formula & space group & system & theory & average nearest-neighbor distance [Å] & shortest Sr nearest-neighbour distance [Å] & longest Sr bond length in the first coordination shell [Å] \\
\hline
Sr2AgAuBi2 intermetallic & #115 & +2% [100] uniaxial strain, lateral dimensions fixed & r2SCAN & 3.084 & 3.085 & 3.144 \\